{"formula": "monoclinic Y₅S₇", "sg": "#12", "xc": "DFT-r2SCAN", "average interband ε2 from 800 to 2500 nm": 3.4, "volume-normalized absorption cross-section of a small spherical particle in water, averaged over λ = 700–1350 nm [μm² per μm³]": 10.6, "volume-normalized absorption cross-section of a small spherical particle in water, averaged over λ = 400–700 nm [μm² per μm³]": 2.1}